First-principles data

GGA-PBEsol gives Mg2SiGeO6 [Cm] an average Si nearest-neighbor distance of 1.634 Å and an average Ge nearest-neighbor distance of 1.726 Å.